Simulation summary

When gaseous SiH3(NCO)⁺ (doublet, cation of: (isocyanato)silane) is calculated with ωB97X-D3(BJ), the highest H Hirshfeld spin population is 0.09 and the Hirshfeld spin population on the isocyanato ligand is 0.83.
We ran ωB97X-D3(BJ) on gaseous AlH2F⁺ (doublet, cation of: fluorodihydridoaluminium) and found that its highest H Hirshfeld spin population is 0.70 and its F Hirshfeld spin population is 0.03.
We ran ωB97X-D3(BJ) on gaseous SbH2F⁻ (doublet, anion of: fluorodihydridoantimony) and found that its highest H Hirshfeld spin population is 0.07 and its F Hirshfeld spin population is 0.11.
We ran ωB97X-D3(BJ) on gaseous GeH3Cl⁺ (doublet, cation of: chlorogermane) and found that its highest H Hirshfeld spin population is 0.23 and its Cl Hirshfeld spin population is 0.59.
When gaseous GaH2Cl⁺ (doublet, cation of: chlorodihydridogallium) is calculated with ωB97X-D3(BJ), the highest H Hirshfeld spin population is 0.38 and the Cl Hirshfeld spin population is 0.43.